Within LDA, wurtzite-structure AlN with 16.7% of its cation sites occupied by In ((0001) film, ε_xx = ε_yy = -1%, single SQS cell (Al40In8N48)) (remark: the same calculation in r2SCAN+rVV10 missed its lab check) is found to have an ε∞ (E ⊥ c) of 4.84 and a high-frequency dielectric constant parallel to the c axis of 5.10.

Within PBEsol, wurtzite-structure ZnO with 33.3% of its cation sites occupied by Mg ((0001) film, ε_xx = ε_yy = -3%, single SQS cell (Zn32Mg16O48)) (remark: the same calculation in r2SCAN+rVV10 missed its lab check) is found to have an ε∞ (E ⊥ c) of 4.07 and a high-frequency dielectric constant parallel to the c axis of 4.23.